Br5 Pr1 Sm1 (space group P2_1/m, monoclinic) by r²SCAN+rVV10 => ΔE_f -2.10 eV atom⁻¹
Cs2KUSe4 (space group P2/m) by r²SCAN+rVV10 => ΔE_f -1.47 eV atom⁻¹